Computed values

| Compound | Space group | Theory | Remark | Result |
|---|---|---|---|---|
| trigonal Al<sub>3</sub>B<sub>3</sub>As<sub>4</sub>Sb<sub>2</sub> | P3m1 | r2SCAN | without LO-TO splitting | top zone-centre optical mode 618 cm⁻¹ |
| tetragonal RbAuC<sub>2</sub> | P4/mmm | PBEsol+D3(BJ) | - | heat of formation 0.37 eV atom⁻¹ |